Crystal, Case, Method, Remark, Minimum W–W distance within the cluster [Å], Bader net charge on the supported cluster (positive = electron-deficient) [e], net Hirshfeld spin moment of the cluster [Bohr magnetons], "Metal–support adhesion energy of the whole cluster, with the free cluster held in its adsorbed shape (positive if bound) [eV]"
3-atom W cluster on TiN(111) terminated by a complete NH layer at the positions of the next N layer, lowest-energy flat-lying configuration, r2SCAN+rVV10, an idealized termination, 2.63, 2.31, 1.3, 8.39